{"formula": "MoPt", "sg": "Pmma", "xc": "LDA", "remark": "without LO-TO splitting", "maximum zone-center phonon frequency (no LO-TO splitting) [1/cm]": 236}